Calculated properties

We ran RPBE on rescaled r2SCAN geometries on a self-supporting film (orientation (0001), thickness 0.87 nm) of hexagonal TaSi2 (P6222) (number of atomic layers N = 4) (remark: not checked against measurements) and found that its excess energy over the bulk crystal (0 K) is 0.459 eV/atom and its excess energy per nominal surface area (0 K) is 2.18 J/m².
We ran HSE06 on r2SCAN geometries on an O atom (bonded to 3 Ga; 2.59 Å from the defect) at an O vacancy holding one H (charge -1; as H on metal; the missing O was bonded to 2 Ga and 1 Zn; nearest metals Ga at 1.4 Å, Ga at 1.8 Å, Zn at 2.8 Å, Ga at 3.2 Å and Ga at 3.3 Å) in amorphous Ga-Zn oxide (Ga:Zn = 5:1) (remark: such values missed their lab check; a learned potential made the glass; metals trap two of the electrons; the sign means little, as η is near 1) and found that its quadrupole coupling C_Q of ¹⁷O is 5.18 MHz.
When a Zn atom (neighbours O at 1.88, 1.93 and 1.99 Å; nearest metal Zn at 2.73 Å; 3.28 Å from the defect) at an O vacancy (charge +2; the missing O was bonded to 2 Ga and 1 Zn; nearest metals Ga at 1.8 Å, Zn at 1.9 Å, Ga at 2.7 Å, In at 3.1 Å and Zn at 3.1 Å) in amorphous In-Ga-Zn oxide (In:Ga:Zn = 1:3:6) is calculated with LAK on r2SCAN geometries (remark: such values missed their lab check; a learned potential made the glass), the quadrupole coupling C_Q of ⁶⁷Zn is 40.2 MHz and the field-gradient asymmetry η is 0.76.
When AlClI2(ads) → AlClI(ads) + I(ads) on Al-terminated Ni2Al3(10-11) is calculated with harmonic transition-state theory on rev-vdW-DF2 (remark: this method missed its lab check on barriers), the log10 of the forward rate constant in s⁻¹ (200 °C) is 10.3, the log10 of the forward rate constant in s⁻¹ (300 °C) is 10.7, the log10 of the forward rate constant in s⁻¹ (400 °C) is 11.1, the log10 of the backward rate constant in s⁻¹ (300 °C, per site at unit coverages) is 9.7 and the log10 of the reaction probability per collision from the gas (300 °C) is 0.0.
When the product complex of the gas-phase ligand exchange RhHCl2 + BH3 → RhH2Cl + BH2Cl (triplet) is calculated with ωB97X-D3(BJ), the net spin population on the first reactant's atoms is 1.80.
When the gas-phase dissociative ionization e⁻ + BMe2(dmp) → BMe(dmp) + CH3⁺ + 2 e⁻ (dmp: 3-dimethylaminopropyl) is calculated with r2SCAN-D4//ωB97X-D3(BJ) (remark: not checked against measurements), the thermochemical threshold energy at 0 K is 13.80 eV.
When InAlP2 (P-4m2) with Zn on 6.25% of the Al sites (6.8×10²⁰ cm⁻³) (ordered alloy, periodic array of neutral dopants, at the undoped r2SCAN lattice, no spin-orbit coupling) is calculated with DFT-r2SCAN (remark: not checked against measurements), the shift of the valence band edge on doping (aligned at the host's cores) is 0.080 eV, the spectral weight kept by the valence band edge is 97 %, the share of the valence band edge on Zn is 1.5 %, the shift of the conduction band edge on doping (aligned at the host's cores) is 0.066 eV, the spectral weight kept by the conduction band edge is 99 % and the share of the conduction band edge on Zn is 0.9 %.
We ran LAK on r2SCAN geometries on heavily doped GaAs (F-43m) with 1.56% substitution of As by P ([P] = 3.4×10²⁰ cm⁻³) (neutral dopants on a regular lattice, r2SCAN cell of the dopant-free crystal, SOC off) (remark: the same calculation in HSE06 missed its lab check) and found that its calculated change in the band gap on doping (between the host-like band edges) is 0.005 eV.
When a cadmium–phosphorus defect pair (CdGa–PN) in GaN (lowest-energy configuration for each charge state) is calculated with DFT-r2SCAN (remark: not checked against measurements), the lowest principal value of the elastic dipole (positive if it expands the crystal) (charge 0) is 19.3 eV, the middle principal value of the elastic dipole (positive if it expands the crystal) (charge 0) is 28.6 eV and the highest principal value of the elastic dipole (positive if it expands the crystal) (charge 0) is 29.7 eV.
We ran transition-state theory on PBEsol with r2SCAN+rVV10's prefactor on a single Cu adatom on monolayer WSe2 under 1.5% of biaxial tension (remark: the same calculation in r2SCAN+rVV10 missed its lab check on barriers) and found that its rate per path of hopping in the easiest direction (25 °C) is 7.1e+07 s⁻¹, its rate per path of hopping in the easiest direction (100 °C) is 6.7e+08 s⁻¹, its rate per path of hopping in the easiest direction (250 °C) is 8.8e+09 s⁻¹ and its rate per path of hopping in the easiest direction (400 °C) is 3.7e+10 s⁻¹.
We ran DFT (LDA) on K-doped, O-deficient tetragonal HfO2 (P42/nmc) with K on 6.25% of cation sites and compensating vacancies on 4.69% of O sites (fully relaxed Hf30K2O61 supercell, one special quasi-random structure) (remark: the same calculation in r2SCAN+rVV10 missed its lab check; the polar phase is strongly distorted; the tetragonal cell is distorted, and is tetragonal only on average) and found that its energy relative to the polar Pca21 phase is -59.6 meV per formula unit.
When an O atom (bonded to 2 In and 2 Zn; 2.93 Å from the defect) at an O vacancy (charge 0; the missing O was bonded to 2 In and 2 Zn; nearest metals In at 1.7 Å, Zn at 1.9 Å, Zn at 2.1 Å, In at 2.9 Å and Zn at 3.2 Å) in a-InZnO (In:Zn = 1:5) is calculated with LAK on r2SCAN geometries (remark: such values missed their lab check; a learned potential made the glass; it may ionize in a larger cell), the quadrupole coupling C_Q of ¹⁷O is -2.57 MHz.
We ran r2SCAN+rVV10//rev-vdW-DF2 on the reaction Zn(Me-amd)(C2H5)* → Zn(Me-amd)* + C2H5* on Co(0001) (Me-amd: N,N'-dimethylacetamidinate) (remark: the same calculation in rev-vdW-DF2 missed its lab check; an earlier saddle may be higher; a reactant or product has no intact minimum) and found that its energy of the transition state relative to the gas-phase reactant is -1.44 eV.
When Si on Hf's site next to interstitial O in HfO2 (Pca21) (charge +1, spin 1/2, about C1 symmetry, nucleus: O with 1 O at 1.31 Å, 1 Si at 1.81 Å and 1 Hf at 2.87 Å, part of the defect and with the most spin) is calculated with r2SCAN on HSE06 geometries (remark: the electron may be partly the host's own; in a test radical the isotropic part was over 25% off the all-electron value), the isotropic ¹⁷O hyperfine coupling a is -76.6 MHz and the axial ¹⁷O hyperfine coupling b (A∥ = a + 2b) is -92.3 MHz.
We ran PBEsol (partly with r2SCAN force constants) + T-matrix and Boltzmann transport on gallium-site boron (BGa) in alpha-Ga2O3 (off-centre B configuration, q = +4, n_def = 1 × 10^20 cm^-3, phonon–electron scattering omitted) (remark: the same calculation in r2SCAN missed its lab check on dopants that give free carriers; the defect's scattering is probably a little low; rough, as an atom is too loosely held to be harmonic) and found that its mean phonon-defect scattering rate from the force-constant change alone (1.5 THz) is 340 ns⁻¹, its mean phonon-defect scattering rate from the force-constant change alone (2 THz) is 240 ns⁻¹, its mean phonon-defect scattering rate from the force-constant change alone (3 THz) is 210 ns⁻¹, its mean phonon-defect scattering rate from the force-constant change alone (4 THz) is 170 ns⁻¹, its mean phonon-defect scattering rate from the force-constant change alone (6 THz) is 180 ns⁻¹ and its mean phonon-defect scattering rate from the force-constant change alone (8 THz) is 190 ns⁻¹.
When a selenium–vacancy defect pair (SeP–VP) in InP (charge +1, spin 1/2, about C1 symmetry, nucleus: P with 4 In at 2.55 to 2.56 Å, 2.56 Å from the atom with the most spin) is calculated with PBEsol on HSE06 geometries (remark: this charge is never the stable one), the net spin on the atom (in its Voronoi cell) is 0.051 electrons.